Q: What does MS2 give for an atomically thin sheet of ordered CdI1.5Cl0.5 in R-3m (1-layer) (remark: doubtful)?
A: The orientationally averaged effective hole mass (harmonic average) is 0.612 m_0.